First-principles data

transition-state theory on optB88-vdW//r2SCAN+rVV10 predicts that the reaction OH* + ethanedithiol → C2H5S2* + H2O (ethanedithiol = 1,2-ethanedithiol) on model SiOCH: methylated a-SiO2, 2.8 Si-CH3 nm⁻², 1.4 OH nm⁻² (cell footprint 1.45 nm², gas pressure set to 10 Pa) (remark: r2SCAN+rVV10 missed its lab check on sticking probabilities; a lower path may exist; one patch of a glass that a learned potential made; the slab may have a lower form; with estimated vibrations) has an Arrhenius parameter Ea for the rate constant from the adsorbed state at 250 °C of 1.78 eV, a decadic logarithm of the rate coefficient in s⁻¹ for reaction out of the adsorbed state at 250 °C of -5.3, a log10 of the rate constant of the reverse reaction in s⁻¹ at 250 °C of 3.5 and a base-10 logarithm of the reactive sticking coefficient, 250 °C of -13.3. transition-state theory with Eckart tunneling on PBE0-D3(BJ)//ωB97X-D3(BJ) gives the bimolecular gas-phase exchange TiBr4 + SiH2Cl2 → TiBr3Cl + SiH2BrCl (remark: not checked against measurements) a decadic logarithm of the reaction rate constant in cm³ per molecule per second at 100 °C in the high-pressure limit of -28.0, a decadic logarithm of the reaction rate constant in cm³ per molecule per second at 200 °C in the high-pressure limit of -25.1, a decadic logarithm of the reaction rate constant in cm³ per molecule per second at 300 °C in the high-pressure limit of -23.2 and a decadic logarithm of the reaction rate constant in cm³ per molecule per second at 400 °C in the high-pressure limit of -21.8.